Simulation summary

the aqueous species TaO(C6H5O7)(OH)2²⁻ (distorted octahedral, singlet, ligand bound by 1 alcohol O and 2 carboxyl O, protonated at carboxyl O; ligand, in any protonation state: citrate) was studied in B3LYP-D4/C-PCM with no outer waters, where its bond length between Ta and the ligand's alcohol O equals 2.053 Å, its shortest Ta–O bond distance to the ligand's carboxyl O equals 2.161 Å, its length of the longest tantalum–carboxyl oxygen bond equals 2.286 Å, its bond length R(Ta–O_oxo) equals 1.784 Å and its tantalum–hydroxide bond length equals 1.976 Å.